Calculated properties

According to r2SCAN+U+rVV10, NiMo2O7 (C2/c) has an E_f of -1.79 eV per atom.

At the r2SCAN meta-GGA level, Fe₂MgSr (I4/mmm) shows an E_f of 0.01 eV per atom.

According to r2SCAN+rVV10, Te₃Ti₂ (Pbcn) has an E_f of -0.77 eV per atom.

At the r2SCAN+rVV10 level, FeIn₂Se₆Si (P1) shows an E_f of -0.52 eV per atom.

At the GGA-PBEsol level, In7Si (R-3m) shows an E_f of 0.05 eV per atom.

At the r2SCAN meta-GGA level, CsMgMnBi2 (I-4m2) shows an E_f of -0.38 eV per atom.

According to r2SCAN meta-GGA, BaIr2O5 (P21/c) has an E_f of -1.43 eV per atom.

At the r2SCAN meta-GGA level, Al₂Si₂Zn (P4₂/nmc) shows an E_f of 0.14 eV per atom.

According to r2SCAN+rVV10, FIrO₃ (P-1) has an E_f of -0.81 eV per atom.

According to r2SCAN meta-GGA, OZn₂ (Cmc2₁) has an E_f of -1.06 eV per atom.

According to r2SCAN+rVV10, HgI₆W (P-3) has an E_f of -0.11 eV per atom.

According to r2SCAN meta-GGA, C₂Ca₂GaN₅ (R3m) has an E_f of -0.73 eV per atom.

At the r2SCAN+rVV10 level, Ag4P3 (P-1) shows an E_f of 0.01 eV per atom.

According to r2SCAN+rVV10, P₅Ti₂V₃ (R-3m) has an E_f of -1.07 eV per atom.

According to r2SCAN meta-GGA, NaIn4Ru3O14 (C2) has an E_f of -1.47 eV per atom.

At the r2SCAN+U level, Fe₇O₁₂Zn₂ (Imm2) shows an E_f of -1.68 eV per atom.

At the r2SCAN meta-GGA level, Mg₂O₄Ta (P1) shows an E_f of -2.91 eV per atom.

According to r2SCAN+rVV10, BiMnNi₂ (P2₁/m) has an E_f of -0.10 eV per atom.

At the r2SCAN+U level, FeO₂Zn (Pmc2₁) shows an E_f of -1.53 eV per atom.

At the r2SCAN+rVV10 level, Hf₃Se₄ (Pnnm) shows an E_f of -1.39 eV per atom.

At the r2SCAN meta-GGA level, Ag2HfO3 (R3c) shows an E_f of -1.94 eV per atom.

At the r2SCAN meta-GGA level, La4Zn5P (Pmmn) shows an E_f of -0.63 eV per atom.

At the r2SCAN+rVV10 level, NbPd₂Se₅Y (C2) shows an E_f of -1.01 eV per atom.

According to r2SCAN meta-GGA, CuW (P-1) has an E_f of 0.06 eV per atom.

At the r2SCAN meta-GGA level, Nb3Fe2CoC (Fd-3m) shows an E_f of -0.27 eV per atom.

According to r2SCAN meta-GGA, barium iodide (BaI₂) (Fm-3m) has an E_f of -2.08 eV per atom. Experiment gives BaI2 (Pnma) a formation enthalpy of -602 kJ/mol (298 K).

At the r2SCAN+rVV10 level, AlInO₅Sn (P2₁/c) shows an E_f of -2.27 eV per atom.

According to rev-vdW-DF2, I₂K₂Na (P4/nmm) has an E_f of -1.17 eV per atom.

At the r2SCAN+U level, Fe₂NiO₆Sn (Pnnm) shows an E_f of -1.64 eV per atom.

According to r2SCAN meta-GGA, Cu2Ga2O5 (P-1) has an E_f of -1.48 eV per atom.

According to r2SCAN+rVV10, LaNbS₄ (P-1) has an E_f of -1.64 eV per atom.

According to r2SCAN meta-GGA, La₂O₆PdSi (P2₁/c) has an E_f of -2.93 eV per atom.